DFT results

Q: What does ωB97X-D3(BJ) give for the product complex for the gas-phase ligand-exchange reaction NbF$_{5}$ + GeH$_{4}$ → NbHF$_{4}$ + GeH$_{3}$F (singlet)?
A: The Ge–F distance (bond formed in the reaction) is 1.80 angstrom and the Mayer bond order (MBO) of the Ge–F bond created during the reaction is 0.69.

Q: What does r²SCAN give for a substitutional Pt impurity at the Ga site in CuAu-I ordered In$_{0.5}$Ga$_{0.5}$As (an ordered alloy, in its lowest form at each charge) (remark: one charge would lose its carrier to a band; not checked against measurements)?
A: The trap level E$_{t}$ − E$_{v}$ (-1/0) is 0.36 eV, the d(E$_{T}$ − E$_{V}$)/dp, 0/-1 level is -2 meV/GPa and the ∂(E$_{CBM}$ − ε(0/-1))/∂P is 98 meV/GPa.